When TbTl₇ (Fm3̄m, no. 225) is calculated with DFT-r2SCAN, the ρ is 11.74 g/cm³, the ΔE vs. competing phases is 29 meV/atom and the total density of states (TDOS) at E_F is 0.57 per eV per atom.

When ordered Sr₀.₇₅Ca₀.₂₅ (Pm3̄m, no. 221) is calculated with DFT-r2SCAN, the maximum magnetic moment on an individual atom is 0.08 μB, the magnetization is 0.04 T, the unsigned degree of spin polarisation at E_F is 13 % and the energy gain of the FM state over the most stable alternative spin configuration is 4 meV per magnetic atom.

We ran HSE06+D3 on Ba₁₁Sb₃Te₅F₂₁ (P3m1, no. 156) and found that its V/N is 22.1 A^3/atom.

We ran r2SCAN+D3 on Y(NH₂)₃ (R3̄, no. 148) and found that its V/N is 10.4 A^3/atom.

We ran DFT-r2SCAN on ScZrN₂ (R3̄m, no. 166) and found that its electrical resistivity at 300 K is 13.5 μΩ-cm.

We ran r2SCAN+rVV10 on Na₂SiP₂ (Ibam, no. 72) and found that its static dielectric constant ε_0 is 12.8.

When Pa₂Zn (I4/mcm, no. 140) is calculated with DFT-PBE, the calculated bandgap is 0.00 eV.

We ran Boltzmann equation in PET-MAD, on a structure that the potential relaxed and DFT didn't on Li2GeS3 (Cmc21) (temperature: 300) and found that its off-diagonal share of the lattice thermal conductivity at 300 K in an MLIP-based BTE calculation is 3 %, its relative contribution of four-phonon processes to the scattering of heat-carrying modes at 300 K, from the Boltzmann transport equation with a machine-learned potential is 14 % and its phonon mean free path at which the normalized cumulative κ_L reaches 0.5 (BTE with an MLFF, T = 300 K) is 43.1 nm.

When Sr₂Rh₃Pd (R3̄m, no. 166) is calculated with DFT-PBEsol, the E_f is -0.30 eV/atom.

We ran BEEF-vdW on YAuGe (P-6m2) and found that its magnetization M is 0.00 μB per atom.

We ran DFT-HSE06 on GaReNCl₇ (Cm, no. 8) and found that its calculated bandgap is 1.61 eV.

When BiCd₂As₃Cl₄ (Pm, no. 6) is calculated with r2SCAN+D4, the minimum VB1–VB2 splitting over states near the VBM is 0.19 eV, the effective hole mass m_h* along the direction of smallest mass is 0.10 m₀, the VB1–VB2 splitting at the VBM is 0.28 eV and the average in-plane m_h* is 0.18 m₀.